Computed values

Ag3BrI2 in Imm2 | PET-OMAD-S (machine-learned potential) (remark: without LO-TO splitting) | ω_max(Γ) 132 1/cm
RhCo6 in C2/m, +1% biaxial strain in the (001) plane | PET-OMat-S (machine-learned potential) | E_strain 2.404 meV/atom | direction-averaged in-plane stress σ_ip (positive for tension) 3.383 GPa
C18H10Cl2 in P-1, at a pressure of 2 GPa | HSE06+D3(BJ) (remark: without LO-TO splitting) | ω_max(Γ) 3248 1/cm
Ta2CN in P3m1 | PBEsol | theoretical band gap E_g 0.00 eV
Y3Sc3C2 in C2/m, C2/m order with 50% unlike pairs | r²SCAN | density of states N(E) averaged over approximately E_F ± 0.2 eV 0.991 states/eV per atom | relative energy E_rel (reference: C2 ordering) -8.053 meV/atom
CuRhF6 in P-31c | r²SCAN | atomic volume 11.2 Å^3/atom
Ga2BN3 in Imm2, at a pressure of 2.5 GPa | r²SCAN | atomic volume 9.3 Å^3/atom
MgAu2Ga in Fm-3m | revTPSS | theoretical band gap E_g 0.00 eV